Calculated properties

Within DFT (PBE), ordered Hf₀.₂Zr₀.₈N [R3̄m] ((0001) biaxial strain, ε = +2%) is found to have a lattice constant a of 3.306 angstrom, a c-axis lattice parameter of 39.06 angstrom, a density ρ of 8.264 g/cm3, an average nearest-neighbor distance of 2.299 angstrom, a shortest Zr–X distance (X in the first shell) of 2.306 angstrom and a largest Zr–ligand distance in the first coordination shell of 2.346 angstrom. When unstrained CdTe (phase not stated) is measured, the band gap is 1.5 eV (unstressed). cinnabar-type CdTe (constrained to the HgTe lattice) was studied in DFT (PBE), where its calculated VBM–CBM gap equals 0.00 eV.